Computed values

With DFT-r2SCAN, we obtain for an In atom (neighbours O at 2.12, 2.14, 2.15, 2.18, 2.30 and 2.33 Å; nearest metal Zn at 2.93 Å; 3.96 Å from the defect) at an O vacancy (charge +2; the missing O was bonded to 4 In; nearest metals In at 2.1 Å, In at 2.2 Å, In at 2.5 Å, In at 2.7 Å and In at 3.0 Å) in In-Ga-Zn oxide (amorphous, 10:1:1 metal atomic ratio) (remark: not checked against measurements; a learned potential made the glass; includes a lasting rearrangement of the glass; without the cell's charged background, about 0.2 eV higher per unit of positive charge; with the core hole its sign may differ) an initial-state In 1s core-level shift (CLS) from the mean In binding energy in the defect-free film of -0.23 eV and an In 1s binding energy shift without final-state effects, relative to the same atom in the absence of the defect of -0.33 eV.

With DFT-r2SCAN, we obtain for an In atom (bonded to 6 O; 2.66 Å from the defect) at interstitial H (charge +1; as a hydroxyl; nearest metals In at 2.6 Å, Zn at 2.6 Å, In at 2.6 Å, In at 2.7 Å and In at 3.2 Å) in amorphous In-Zn oxide (In:Zn = 1:1) (remark: not checked against measurements; a learned potential made the glass; without the cell's charged background, about 0.2 eV higher per unit of positive charge; with the core hole its sign may differ) an initial-state In 1s core-level shift (CLS) from the mean In binding energy in the defect-free film of -0.10 eV and an In 1s binding energy shift without final-state effects, relative to the same atom in the absence of the defect of 0.03 eV.

With DFT-r2SCAN, we obtain for an In atom (bonded to 6 O; to 5 O without the defect; 3.65 Å from the defect) at an O vacancy (charge +2; the missing O was bonded to 1 In and 3 Zn; nearest metals Zn at 1.9 Å, Zn at 2.4 Å, Zn at 2.4 Å, In at 2.6 Å and Zn at 3.1 Å) in In-Ga-Zn oxide (amorphous, 2:1:2 metal atomic ratio) (remark: not checked against measurements; a learned potential made the glass; without the cell's charged background, about 0.2 eV higher per unit of positive charge; with the core hole its sign may differ) an initial-state In 1s core-level shift (CLS) from the mean In binding energy in the defect-free film of 0.16 eV and an In 1s binding energy shift without final-state effects, relative to the same atom in the absence of the defect of 0.06 eV.

With DFT-r2SCAN, we obtain for an In atom (bonded to 5 O; to 6 O without the defect; 2.86 Å from the defect) at interstitial H (charge +1; as a hydroxyl; nearest metals Zn at 2.4 Å, In at 2.8 Å, In at 2.8 Å, In at 2.9 Å and In at 3.2 Å) in amorphous indium-zinc oxide (2:1 In:Zn) (remark: not checked against measurements; a learned potential made the glass; without the cell's charged background, about 0.2 eV higher per unit of positive charge; with the core hole its sign may differ) an initial-state In 1s core-level shift (CLS) from the mean In binding energy in the defect-free film of 0.64 eV and an In 1s binding energy shift without final-state effects, relative to the same atom in the absence of the defect of 0.19 eV.

Calculations on an In atom (bonded to 5 O; to 6 O without the defect; 2.56 Å from the defect) at an O vacancy holding one H (charge +1; as H on metal; the missing O was bonded to 4 In; nearest metals In at 2.2 Å, In at 2.2 Å, In at 2.5 Å, In at 2.6 Å and Ga at 3.6 Å) in amorphous indium-gallium oxide (2:1 In:Ga) with DFT-r2SCAN (remark: not checked against measurements; a learned potential made the glass; without the cell's charged background, about 0.2 eV higher per unit of positive charge; with the core hole its sign may differ) yield an initial-state In 1s core-level shift (CLS) from the mean In binding energy in the defect-free film of 0.23 eV and an In 1s binding energy shift without final-state effects, relative to the same atom in the absence of the defect of 0.09 eV.

With DFT-r2SCAN, we obtain for an In atom (bonded to 5 O; 3.91 Å from the defect) at interstitial H (charge -1; as a hydroxyl; nearest metals Zn at 2.2 Å, In at 2.3 Å, In at 2.6 Å, In at 2.8 Å and In at 3.4 Å) in amorphous indium-zinc oxide (5:1 In:Zn) (remark: not checked against measurements; a learned potential made the glass; it may ionize in a larger cell; metals trap two of the electrons, and in HSE06 such forms are almost never as stable as charge +1; without the cell's charged background, about 0.2 eV higher per unit of positive charge; with the core hole its sign may differ) an initial-state In 1s core-level shift (CLS) from the mean In binding energy in the defect-free film of 0.10 eV and an In 1s binding energy shift without final-state effects, relative to the same atom in the absence of the defect of 0.07 eV.

Calculations on an In atom (bonded to 4 O and 1 H; to 5 O without the defect; 2.37 Å from the defect) at an O vacancy holding one H (charge +1; as H on metal; the missing O was bonded to 4 In; nearest metals In at 2.0 Å, In at 2.3 Å, In at 2.4 Å, In at 2.8 Å and In at 4.0 Å) in amorphous-phase In2O3 with DFT-r2SCAN (remark: not checked against measurements; a learned potential made the glass; without the cell's charged background, about 0.2 eV higher per unit of positive charge; with the core hole its sign may differ) yield an initial-state In 1s core-level shift (CLS) from the mean In binding energy in the defect-free film of 0.35 eV and an In 1s binding energy shift without final-state effects, relative to the same atom in the absence of the defect of 0.48 eV.

Calculations on an In atom (bonded to 5 O; to 6 O without the defect; 2.28 Å from the defect) at an O vacancy with one H 2.6 Å away (charge -1; as H on metal; the missing O was bonded to 3 In and 1 Zn; the metals nearest to the vacant site are In at 1.8 Å, Zn at 2.3 Å, In at 2.3 Å, In at 2.6 Å and Zn at 2.8 Å) in In-Ga-Zn oxide (amorphous, 2:1:3 metal atomic ratio) with DFT-r2SCAN (remark: not checked against measurements; a learned potential made the glass; it may ionize in a larger cell; metals trap two of the electrons, and in HSE06 such forms are almost never as stable as charge +1; without the cell's charged background, about 0.2 eV higher per unit of positive charge; with the core hole its sign may differ) yield an initial-state In 1s core-level shift (CLS) from the mean In binding energy in the defect-free film of -0.20 eV and an In 1s binding energy shift without final-state effects, relative to the same atom in the absence of the defect of 0.21 eV.